Calculated properties

[r2SCAN] amorphous GaZnO_x (Ga/Zn = 5/1), O atom (bonded to 3 Ga; 3.54 Å from the defect) at an O vacancy holding two H (charge 0; as two H on metals; the missing O was bonded to 3 Ga; nearest metals Ga at 1.7 Å, Ga at 1.9 Å, Ga at 2.3 Å, Ga at 3.3 Å and Ga at 3.4 Å) (remark: such values missed their lab check; a learned potential made the glass): ¹⁷O quadrupolar coupling constant C_Q = 4.51 MHz, electric-field-gradient (EFG) asymmetry η = 0.43
[LAK on r2SCAN geometries] amorphous InGaO_x (In/Ga = 1/2), O atom (bonded to 3 Ga at 1.85 to 1.91 Å), sample 4, generated by quenching, no defect introduced (remark: such values missed their lab check; a learned potential made the glass): ¹⁷O quadrupolar coupling constant C_Q = 4.97 MHz
[r2SCAN with semicore states] a-InGaZnO (In:Ga:Zn = 3:2:1), O atom (bonded to 2 In and 1 Ga at 1.80 to 2.26 Å), sample 6, generated by quenching, no defect introduced (remark: such values missed their lab check; a learned potential made the glass): ¹⁷O quadrupolar coupling constant C_Q = 5.33 MHz
[r2SCAN] amorphous InGaO_x (In/Ga = 1/5), O atom (bonded to 1 In and 2 Ga; 3.03 Å from the defect) at interstitial H (charge +1; as a hydroxyl; nearest metals Ga at 2.5 Å, Ga at 2.6 Å, In at 2.8 Å, Ga at 2.8 Å and In at 2.9 Å) (remark: such values missed their lab check; a learned potential made the glass): ¹⁷O quadrupolar coupling constant C_Q = 5.44 MHz, electric-field-gradient (EFG) asymmetry η = 0.17
[LAK on r2SCAN geometries] amorphous InZnO_x (In/Zn = 1/2), O atom (bonded to 2 In and 2 Zn; 3.48 Å from the defect) at an O vacancy (charge +2; the missing O was bonded to 1 In and 3 Zn; nearest metals Zn at 1.9 Å, Zn at 2.3 Å, In at 2.3 Å, Zn at 2.6 Å and Zn at 2.9 Å) (remark: such values missed their lab check; a learned potential made the glass): ¹⁷O quadrupolar coupling constant C_Q = -1.81 MHz
[r2SCAN with semicore states] amorphous InZnO_x (In/Zn = 2/1), O atom (bonded to 3 In and 1 Zn at 1.91 to 2.46 Å), sample 6, generated by quenching, no defect introduced (remark: such values missed their lab check; a learned potential made the glass): ¹⁷O quadrupolar coupling constant C_Q = 3.39 MHz